Simulation summary

amorphous InGaZnO4, O atom (neighbours Zn at 1.88 Å (which has 4 O), Zn at 1.88 Å (3 O), In at 2.05 Å (5 O); 2.49 Å from the defect) at an O vacancy holding one H (charge +1; as H on metal; the missing O was bonded to 1 In, 1 Ga and 1 Zn; nearest metals Ga at 1.7 Å, Zn at 2.1 Å, In at 2.3 Å, Zn at 2.8 Å and Zn at 3.0 Å)
functional: r²SCAN ΔSCF
remark: not checked against measurements; a learned potential made the glass; without the cell's charged background, about 0.2 eV higher per unit of positive charge
core-electron binding energy shift ΔCEBE of O 1s from the O mean in the defect-free film: -0.21 eV